orthorhombic KScHf2O6 (Pmm2) was studied in PBE (remark: doubtful: it includes the strain energy of another functional's geometry), where its formation energy per atom equals -3.03 eV atom⁻¹. tetragonal PbCaRu2O6 (I-42m) was studied in PBE, where its formation energy per atom equals -1.37 eV atom⁻¹.